Computed values

compound  symmetry  system  lab value  theory  remark  result
rhombohedral graphite (carbon)  -  neutral interstitial C, 32-site supercell, all Δμ = 0 relative to the elemental phases  -  SCC-DFTB+LJ (tight binding)  doubtful: it includes the strain energy of another functional's geometry  ΔE_f 8.34 eV
ordered NiGe0.5Si0.5 (010)  P21/m, No. 11  3.4 Å thick  -  MACE-MPA-0 (machine-learned potential)  -  surface energy 1.26 J m⁻²
GeSi2N4  Pm, No. 6  neutral N vacancy (site 2 of 8), calculated in a cell of 28 atoms  -  DFT (r2SCAN)  -  mean outward NN displacement Δr around the defect -0.091 Å; maximum host-atom displacement Δr_max 0.406 Å
SrAl2Si2 (11-20)  P-3m1, No. 164  4.2 Å thick  -  PET-OMat-S (machine-learned potential)  -  surface energy 0.72 J m⁻²
rutile (titanium(IV) oxide)  -  (110)-oriented surface, 6.4 Å thick  TiO2 (rutile, P42/mnm): mean surface energy 2.2 J/m² (anhydrous surface)  Buckingham (force field)  -  surface energy 1.72 J m⁻²
HfTa2Nb2C5  Cm  B substituting for C (next to 3 Nb and 3 Ta), 1 in 15  -  DFT (r2SCAN)  -  mean density of states in a window of roughly ±0.4 eV centred on E_F 0.284 states/eV per atom
SrZrPd2Sb2  R3m  neutral Sb interstitial, 24-atom cell, from the pure elements  -  PET-OMat-S (machine-learned potential)  -  ΔE_f 2.12 eV
ordered PtGe0.5Si0.5  Pmc21, No. 26  neutral Ge vacancy, calculated in a cell of 32 atoms  -  DFT (r2SCAN)  -  mean outward NN displacement Δr around the defect -0.057 Å; maximum host-atom displacement Δr_max 0.204 Å
Pb3Sn3S5Se  Cm, No. 8  Li replacing Sn (next to 4 S and 2 Se), 16.7% Li-doped  -  DFT (PBEsol)  -  computed ε(lowest unoccupied) − ε(highest occupied) 0.000 eV
Mg2Ge2As3P  C2, No. 5  -  -  SevenNet-0 (machine-learned potential)  -  G_Hill 16.04 GPa; VRH Young's modulus 43.60 GPa; max. Γ phonon freq. (computed cell) 342.4 cm⁻¹; formation energy referenced to the I-42d phases of MgGeP2 and MgGeAs2 -5.540 meV per atom; Poisson's ratio (Voigt–Reuss–Hill average) 0.359; speed of sound (longitudinal, polycrystalline) 4.399 km/s
3C-SiC  F-43m  (110) surface, 6.2 Å film, hydrogen-capped  -  DFT (PBEsol)  -  ionisation energy 5.15 eV
La2BiO2  I4/mmm  neutral Bi vacancy, 25-atom cell, from the pure elements  -  AM05  doubtful: it includes the strain energy of another functional's geometry  ΔE_f 1.53 eV